DFT results

When a neutral missing Se atom (site 6 of 7) in Ge2SSe7Sn2 (P3m1) (vs. pure elements, 36 atoms/cell) is calculated with SCAN (remark: doubtful: it includes the strain energy of another functional's geometry), the ΔEf is 1.18 eV.
When a neutral missing Te atom (site 1 of 2) in PbSn2Te3 (Immm) (vs. pure elements, 30 atoms/cell) is calculated with rSCAN (remark: doubtful: it includes the strain energy of another functional's geometry), the ΔEf is 2.15 eV.
When a neutral Ru-on-Pt antisite (site 3 of 3) in Pt5RuTi2 (Pbam) (vs. pure elements, 32 atoms/cell) is calculated with PET-OMat-S (machine-learned potential), the ΔEf is 0.71 eV.
When a neutral missing Pd atom (site 1 of 5) in AgMnPd14 (P4/mmm) (vs. pure elements, 32 atoms/cell) is calculated with MS-PBEl (remark: doubtful: it includes the strain energy of another functional's geometry), the ΔEf is 1.44 eV.